DFT results

We ran AM05 on a Va_{W}⁰ center (next to 8 Ge and 2 Si) in WGeSi (Cm) (36-site supercell, all Δμ = 0 relative to the elemental phases) (remark: doubtful: it includes the strain energy of another functional's geometry) and found that its ΔE_f is 1.9 eV.
We ran LDA (VWN) on the (010) VWSi₄ surface (Cmmm) (3.9 Å thick film) (remark: doubtful: it includes the strain energy of another functional's geometry) and found that its surface energy σ is 2.6 J m⁻².